formula & space group & system & experiment & functional & result \\
\hline
trigonal Hg$_{2}$Cu$_{2}$Ca$_{3}$P$_{4}$ & No. 164 & - & - & BEEF-vdW & shear modulus (VRH average) 33.00 GPa; E$_{VRH}$ 82.92 GPa; elastic constant C$_{11}$ 129.7 GPa; elastic constant C$_{12}$ 41.58 GPa; elastic constant C$_{13}$ 27.67 GPa \\
cubic Sc$_{4}$P$_{3}$Bi & No. 221 & - & - & DFT (PBEsol) & shear modulus (VRH average) 56.05 GPa; E$_{VRH}$ 139.6 GPa; elastic constant C$_{11}$ 213.9 GPa; elastic constant C$_{12}$ 29.86 GPa; elastic constant C$_{44}$ 39.75 GPa; ν (Hill average) 0.245 \\
tetragonal IrVGe & No. 111 & with the lattice vectors of TaIrGe & - & PET-OMat-S (machine-learned potential) & shear modulus (VRH average) 47.65 GPa; E$_{VRH}$ 124.0 GPa; elastic constant C$_{11}$ 164.2 GPa; elastic constant C$_{12}$ 75.65 GPa; elastic constant C$_{13}$ 77.12 GPa; elastic constant C$_{33}$ 149.3 GPa \\
trigonal Al$_{4}$Fe$_{3}$Mn$_{2}$ & No. 164 & - & - & MACE-MPA-0 (machine-learned potential) & shear modulus (VRH average) 68.14 GPa; E$_{VRH}$ 173.9 GPa; elastic constant C$_{11}$ 259.2 GPa; elastic constant C$_{12}$ 89.28 GPa; elastic constant C$_{13}$ 51.53 GPa; elastic constant C$_{33}$ 263.8 GPa \\
monoclinic V$_{2}$Mn$_{2}$Se$_{3}$S$_{3}$ & No. 6 & - & - & MACE-MPA-0 (machine-learned potential) & shear modulus (VRH average) 30.39 GPa; E$_{VRH}$ 73.57 GPa; ν (Hill average) 0.210; speed of sound (longitudinal, polycrystalline) 4.088 km/s; S-wave velocity of the polycrystalline material 2.476 km/s; elastic Debye temperature θ$_{D}$ 309.4 K \\
rhombohedral Ga$_{2}$In$_{5}$Sb$_{7}$ & No. 160 & - & - & SG4 & shear modulus (VRH average) 20.58 GPa; E$_{VRH}$ 53.53 GPa; elastic constant C$_{11}$ 75.14 GPa; elastic constant C$_{12}$ 31.71 GPa; elastic constant C$_{13}$ 27.18 GPa; elastic constant C$_{33}$ 80.66 GPa \\
Ir3SiO8 & Immm & - & - & MACE-MPA-0 (machine-learned potential) & shear modulus (VRH average) 68.30 GPa; E$_{VRH}$ 188.2 GPa; ν (Hill average) 0.378; speed of sound (longitudinal, polycrystalline) 5.957 km/s; S-wave velocity of the polycrystalline material 2.643 km/s; elastic Debye temperature θ$_{D}$ 407.2 K \\
orthorhombic Nb$_{3}$C & No. 63 & - & - & PET-OMat-S (machine-learned potential) & shear modulus (VRH average) 81.46 GPa; E$_{VRH}$ 217.3 GPa; ν (Hill average) 0.334; speed of sound (longitudinal, polycrystalline) 6.308 km/s; S-wave velocity of the polycrystalline material 3.148 km/s; elastic Debye temperature θ$_{D}$ 429.4 K \\
tetragonal Zn$_{2}$Ni$_{4}$RhCoC$_{2}$ & No. 139 & - & - & PET-OMat-S (machine-learned potential) & shear modulus (VRH average) 73.20 GPa; E$_{VRH}$ 195.9 GPa; elastic constant C$_{11}$ 282.2 GPa; elastic constant C$_{12}$ 188.8 GPa; elastic constant C$_{13}$ 117.6 GPa; elastic constant C$_{33}$ 404.2 GPa \\
orthorhombic ZnV$_{5}$C$_{2}$ & No. 71 & - & - & PET-OMat-S (machine-learned potential) & shear modulus (VRH average) 89.02 GPa; E$_{VRH}$ 232.1 GPa; ν (Hill average) 0.303; speed of sound (longitudinal, polycrystalline) 7.119 km/s; S-wave velocity of the polycrystalline material 3.782 km/s; elastic Debye temperature θ$_{D}$ 557.8 K \\
tetragonal CdIn$_{2}$Se$_{4}$ (cadmium indium selenide) & No. 111 & with the lattice vectors of MgIn$_{2}$Se$_{4}$ & - & PET-OMat-S (machine-learned potential) & shear modulus (VRH average) 14.59 GPa; E$_{VRH}$ 37.97 GPa; elastic constant C$_{11}$ 44.74 GPa; elastic constant C$_{12}$ 30.46 GPa; elastic constant C$_{13}$ 24.43 GPa; elastic constant C$_{33}$ 40.11 GPa \\
cubic RhMnZrGe & No. 216 & - & - & PET-OMat-S+D3(BJ) (machine-learned potential) & shear modulus (VRH average) 87.28 GPa; E$_{VRH}$ 227.8 GPa; elastic constant C$_{11}$ 342.6 GPa; elastic constant C$_{12}$ 120.4 GPa; elastic constant C$_{44}$ 74.21 GPa; ν (Hill average) 0.305 \\
orthorhombic GaSnBO$_{4}$ & No. 62 & - & - & MACE-MPA-0 (machine-learned potential) & shear modulus (VRH average) 38.71 GPa; E$_{VRH}$ 98.18 GPa; ν (Hill average) 0.268; speed of sound (longitudinal, polycrystalline) 4.978 km/s; S-wave velocity of the polycrystalline material 2.803 km/s; elastic Debye temperature θ$_{D}$ 398.2 K \\
cubic Y$_{3}$SiN & No. 221 & - & - & PET-OMat-S (machine-learned potential) & shear modulus (VRH average) 57.50 GPa; E$_{VRH}$ 142.7 GPa; elastic constant C$_{11}$ 194.7 GPa; elastic constant C$_{12}$ 40.57 GPa; elastic constant C$_{44}$ 47.20 GPa; ν (Hill average) 0.241 \\
cubic zinc selenide & - & - & shear modulus 29.1 GPa, Young's modulus 70.3 GPa (polycrystal, CVD), C11 85 GPa (cubic, single crystal, 298 K), C12 48.8 GPa (298 K), C44 44.1 GPa (cubic ZnS structure) & WC & shear modulus (VRH average) 28.57 GPa; E$_{VRH}$ 74.98 GPa; elastic constant C$_{11}$ 90.09 GPa; elastic constant C$_{12}$ 54.84 GPa; elastic constant C$_{44}$ 39.49 GPa \\
SrCaCuP2 & Cmc21 & - & - & PET-MAD-S 1.6 (machine-learned potential) & shear modulus (VRH average) 26.53 GPa; E$_{VRH}$ 68.71 GPa; ν (Hill average) 0.295; speed of sound (longitudinal, polycrystalline) 4.945 km/s; S-wave velocity of the polycrystalline material 2.667 km/s; elastic Debye temperature θ$_{D}$ 313.7 K \\